DFT results

crystal, system, method, remark, result
pristine C54 TiSi2(001), "surface Si atom (bonded to 4 Ti and Si, and to Ti of the adsorbate; level with the adsorbate-free surface's top heavy atom; one of 2 alike) beside intact adsorbed Ti(OiPr)4, coverage = 0.64/nm2", r²SCAN ΔSCF on r²SCAN+rVV10 geometries, "its lab check passed, but had no case like this; the thin slab distorts; the surface is metastable, as it has a lower form", "Si 2p3/2 core-level binding energy (CLBE, Fermi-level reference, aligned to one measured peak) 98.89 eV; Si 2p3/2 binding energy shift relative to the substrate peak -0.08 eV; initial-state contribution to the Si 2p3/2 core-level shift relative to the substrate peak 0.03 eV; Si 2p3/2 final-state shift vs. the substrate line -0.11 eV"
bare TiN (100) substrate, "Si atom (bonded to 2 F, and to N of the surface) of intact adsorbed SiF2, coverage = 0.86/nm2", r²SCAN ΔSCF on r²SCAN+rVV10 geometries, "its lab check passed, but had no case like this", "Si 2p3/2 core-level binding energy (CLBE, Fermi-level reference, aligned to one measured peak) 101.44 eV"